Calculations on Al-for-Cu substitution at the (101)[010] symmetric tilt grain boundary in the θ phase CuAl₂ (copper site, 2.0 Å from the GB plane, single antisite in a boundary cell of 0.92 nm²) with r2SCAN (remark: not checked against measurements; a lower structure of the clean boundary exists) yield a solute binding energy relative to a substitutional site in bulk CuAl₂, negative if bound of 0.09 eV.